Calculated properties

* perovskite SrTiO3/LaAlO3 (110) superlattice, 2/2 cation-layer stacking, stress-free: DFT (LDA) (remark: not checked against measurements) E_form from 0.5 perovskite-type SrTiO3 and 0.5 perovskite-type LaAlO3 26.8 meV per formula unit